Calculated properties

Q: What does PBE+SOC give for a (110) slab of rock-salt InP in Fm-3m (t_film = 5.9 Å)?
A: The density of states within about 0.2 eV of the Fermi level is 0.682 states/eV per atom.

Task: estimate the DFT (r2SCAN) result for a (010) slab of WGeSi in Cmcm (t_film = 8.1 Å).
Answer: density of states within about 0.2 eV of the Fermi level 0.513 states/eV per atom

Q: What does MACE-MPA-0 (machine-learned potential) give for HfGeSi2N4O2 in P1?
A: The shear modulus (Hill average) is 37.12 GPa, the Young's modulus (Hill average) is 97.33 GPa, the highest zone-centre vibration of the computed cell is 912.4 cm⁻¹, the energy of mixing from GeSiN2O and HfSiN2O in the Cm structure is 40.59 meV/atom, the Poisson's ratio (Hill average) is 0.311 and the longitudinal speed of sound in a polycrystal is 5.328 km/s.

Task: estimate the r²SCAN+rVV10 result for a freestanding sheet of PtTe in R-3m (1L).
Answer: density of states within about 0.2 eV of the Fermi level 0.543 states/eV per atom

Q: What does RPBE give for a freestanding sheet of FeAsTe3?
A: The magnetic moment is 0.15 μB per atom.

Q: What does DFT (PBEsol) give for Pb7S6Se in R-3m?
A: The formation energy is -0.55 eV per atom.

Q: What does DFT (LDA) give for Mg2Ir5NiB2 in P4/mbm?
A: The density of states within about 0.4 eV of the Fermi level is 0.625 states/eV per atom.

Q: What does SevenNet-0+D3(BJ) (machine-learned potential) give for GaAlAs2 in Cm?
A: The volume is 22.8 Å³ per atom.